Calculated properties

Calculations on the gas-phase reaction AuMe(NCMe) → AuMe + MeCN (NCMe: acetonitrile) with a collision-limit estimate on ωB97M(2)//PBE0-D3(BJ) (remark: not checked against measurements) yield a log10 of an upper bound on the high-pressure rate constant in s⁻¹ (200 °C) of 4.6, a log10 of an upper bound on the high-pressure rate constant in s⁻¹ (300 °C) of 6.8 and a log10 of an upper bound on the high-pressure rate constant in s⁻¹ (400 °C) of 8.3.
With rev-vdW-DF2, we obtain for C2H2 on O-precovered Ru(0001) (3.9 O/nm²) (surface cell area 1.02 nm²) a shortest bond from adsorbate C to surface Ru of 2.15 Å, a C-H bond length within the adsorbate of 1.10 Å and a C-C bond length within the adsorbate of 1.42 Å.
Calculations on zirconium incorporated on the copper sublattice in cuprite (dicopper oxide) with r²SCAN with HSE06 band edges (remark: an unsure finite-size correction) yield a zero phonon line (electron capture at charge +3) of 1.38 eV, a relaxation energy (electron capture at charge +3) of 0.01 eV and an emission width at 300 K (electron capture at charge +3) of 0.06 eV.
With r²SCAN+rVV10, we obtain for the reaction O-AlMeCl* + H2O + H2O → O-AlCl(OH)* + CH4 + H2O (co-reactant's ligand exchange; following O-H* + AlMe2Cl → O-AlMeCl* + CH4; the grafted Al is bonded to one O and one OH of the surface) on α-cristobalite SiO2(101) with 4.9 single Si-OH groups per nm² (1.63 nm² surface cell) a length of the new Al-O bond in the product of 1.71 Å.
With one-shot HSE06 on r²SCAN+rVV10 orbitals and geometries, we obtain for a free-standing TiO2(110) thin film (rutile, P42/mnm, 4 cation layers) ((2×1) surface cell of 38 Å², 5 H2O adsorbed per side) (remark: this method missed its lab check; some molecules are loosely bound and turn easily; sensitive to the arrangement of H; the k-mesh can miss a band edge) an ionisation energy (from the bulk band edge, mean of both faces) of 7.32 eV.
With HISS, we obtain for O-site N in amorphous In-Zn mixed oxide ([In]:[Zn] = 1:3) (EF at the CBM, chemical potentials referenced to ½N2 and ½O2) (remark: a learned potential made the glass; not checked against measurements, and a related check on crystals missed; a single hole may be bound too weakly) a standard deviation over sites of the formation energy (charge 0) of 0.22 eV.
With r²SCAN+rVV10, we obtain for restructured pre-fluorinated wurtzite ZnO(10-10) carrying F, following adsorption of 6.0 HF nm⁻² (1.34 nm² surface cell) (remark: a rebuilt layer, which a real surface needn't reach) a mean Bader charge before the modification (lifted surface Zn bonded to 3 F of the added atoms) of 1.33 e, a mean Bader charge after the modification (lifted surface Zn bonded to 3 F of the added atoms) of 1.47 e, a mean length of the intact back bonds to F, O before the modification (lifted surface Zn bonded to 3 F of the added atoms) of 1.982 Å and a mean length of the intact back bonds to F, O after the modification (lifted surface Zn bonded to 3 F of the added atoms) of 2.176 Å.
Calculations on the reaction MoCl5 → MoCl5* (in which the surface's Si-Si bond parts) on Si(100)-(2×1) with two H per dimer, one on each dimer atom (1.18 nm² surface unit cell, gas-phase pressure of 10 Pa) with transition-state theory on r²SCAN+rVV10 (remark: this method missed its lab check on sticking probabilities; a spin crossing wasn't calculated; a structure isn't fully relaxed; other bonds change too; with estimated vibrations) yield a log10 of the prefactor of the reaction from the adsorbed state in s⁻¹ (250 °C) of 12.3 and a log10 of the rate constant of the reaction from the adsorbed state in s⁻¹ (250 °C) of 4.5.
Calculations on a free-standing (111) slab of polar orthorhombic (Pca21) HfO2 with 5 cation layers (polarization along c, H2O adsorbed on both sides, 1 per side per 45 Å² surface cell) with r²SCAN+rVV10 (remark: not checked against measurements) yield a mean bond length in cation layer 1 (counted from the polarization's positive face) of 2.106 Å, a mean bond length in cation layer 2 (counted from the polarization's positive face) of 2.123 Å, a mean bond length in cation layer 3 (counted from the polarization's positive face) of 2.121 Å, a mean bond length in cation layer 4 (counted from the polarization's positive face) of 2.121 Å and a mean bond length in cation layer 5 (counted from the polarization's positive face) of 2.112 Å.
With r2SCAN, we obtain for an O atom (bonded to 2 In and 1 Ga; 2.95 Å from the defect) at an O vacancy holding two H (charge 0; as two H on metals; the missing O was bonded to 2 In and 2 Zn; nearest metals Zn at 1.8 Å, Zn at 2.0 Å, In at 2.2 Å, Ga at 3.4 Å and Ga at 3.5 Å) in amorphous phase of InGaZnO4 (270 K/ps quench) (remark: not checked against measurements; a learned potential made the glass; includes a lasting rearrangement of the glass; with the core hole its sign may differ) an initial-state O 1s binding-energy shift (relative to its element's mean in the defect-free film) of -0.94 eV and an initial-state O 1s binding-energy shift (relative to the same atom without the defect) of -0.13 eV.
With RPBE//rev-vdW-DF2, we obtain for the reaction Mo(OH)* → Mo* + OH* on Mo/Si-terminated tetragonal MoSi2(110) (remark: this method puts whole depositions too far uphill) a reaction energy (each species adsorbed separately) of 0.88 eV.
Calculations on the aqueous-phase ligand exchange between [MoO2(OH)2(H2O)] and C2H5NO2 yielding [MoO2(C2H4NO2)(OH)(H2O)] + H2O (ligand, in any protonation state: acetohydroxamate) with r²SCAN-D4/SMD//B3LYP-D4 with 12 explicit outer waters (remark: not checked against measurements, and ωB97M-V/SMD's mean absolute error on binding constants is 1.8 log units) yield a log10 of the equilibrium constant at 25 °C of 9.8.